Computed values

r2SCAN meta-GGA run on VPd (P4/nmm, tetragonal) (remark: doubtful) finished: ⟨vF⟩ = 2.335 10⁵ m/s, c-axis Drude plasma frequency = 3.505 eV
DFT-LDA run on InZn2Sn (Fm-3m, cubic) (remark: doubtful) finished: ⟨vF⟩ = 10.51 10⁵ m/s
optB88-vdW run on WZrGe2 (P-6m2, hexagonal) finished: ⟨vF⟩ = 3.677 10⁵ m/s
DFT (PBEsol) run on AgIn2Sb (Cm) (remark: doubtful) finished: ⟨vF⟩ = 8.245 10⁵ m/s
SCAN+rVV10 run on MgTiPt2 (P4/mmm) (remark: doubtful) finished: ⟨vF⟩ = 6.009 10⁵ m/s
MS0 run on Ti3Te (Pm-3m, cubic) (remark: doubtful) finished: ⟨vF⟩ = 2.536 10⁵ m/s
r2SCAN meta-GGA run on Rh3Zn (P4/mmm, tetragonal) (remark: doubtful) finished: ⟨vF⟩ = 3.227 10⁵ m/s
DFT-LDA run on Ba3Ca (Pmm2, orthorhombic) (remark: doubtful) finished: ⟨vF⟩ = 2.150 10⁵ m/s
vdW-DF2 run on PtTe2 (P-3m1) (remark: doubtful) finished: ⟨vF⟩ = 4.358 10⁵ m/s
revTPSS run on Y2RuZn (P4/mmm, tetragonal) (remark: doubtful) finished: ⟨vF⟩ = 4.655 10⁵ m/s
r2SCAN meta-GGA run on Pt3Pd (Pm-3m), on the lattice of Pt3Ag (remark: doubtful) finished: ⟨vF⟩ = 2.801 10⁵ m/s
DFT-LDA run on CaAg2In (Fm-3m, cubic), constrained to the YAg2In lattice (remark: doubtful) finished: ⟨vF⟩ = 7.930 10⁵ m/s